First-principles data

compound	symmetry	case	theory	result
Nb1 Ni2 Pt6	C2/m, #12	(001) face, 11.5 Å thick layer	PBEsol	electron work function 5.31 eV
Hf4 O23 Pb8 Se1 Ti4	P1, #1	-	DD-r²SCANH	computed largest Eg near the Fermi energy 4.285 eV; computed energy separation between the highest filled and lowest empty states 4.285 eV